Mg4TiO5 in I4/mmm; r2SCAN meta-GGA; shear modulus: 118 GPa; Young's modulus: 289 GPa
TiCa2O4 in #55; r2SCAN meta-GGA; bulk modulus: 143 GPa
Nb4Fe5Si3 in R-3m; r2SCAN meta-GGA; density: 7.61 g/cm³; cohesive energy: 5.65 eV/atom; states at Fermi level: 0.599 per eV per atom
V4HfO6 in #62; r2SCAN+U; formation energy: -2.56 eV per atom
ordered Ta0.5Nb0.5N in #25, (100) slab; r2SCAN meta-GGA; surface energy: 3.29 J/m²
PdK3H3 in #136; r2SCAN meta-GGA; depth of the self-trapped hole's level: 1.30 eV; hole self-trapping energy: 0.61 eV
Be4MgSe3S2 in #36; r2SCAN+rVV10; formation energy: -1.11 eV per atom
CdBaKPTe in #36; r2SCAN+rVV10; net magnetic moment: 0.00 μB per atom
TiTa4Re4Os in R-3m, (10-10) surface; r2SCAN meta-GGA; surface energy: 3.61 J/m²
Ag2GaAlSe4 in I-4; HSEsol; theoretical band gap: 1.79 eV
aluminum orthotantalate in #13; r2SCAN meta-GGA; electronic permittivity by r2SCAN: 4.25
TlSc3B4O12 in #155; G0W0 from r2SCAN (with r2SCAN's spin-orbit coupling added); theoretical least direct gap by G0W0 with spin-orbit coupling: 3.54 eV; theoretical excess of the least direct gap over the band gap by G0W0 with spin-orbit coupling: 0.04 eV
Ta2MnF12 in #148; optB86b-vdW (remark: the magnetic order is undecided); net magnetic moment: 0.33 μB per atom
Cu2BaO2 in #141; r2SCAN meta-GGA; bulk modulus: 76 GPa
ZrHf4C4N in #12; r2SCAN meta-GGA; shear modulus: 200 GPa; Young's modulus: 474 GPa
inverse spinel nickel manganite in #91; r2SCAN+U; formation energy: -1.81 eV per atom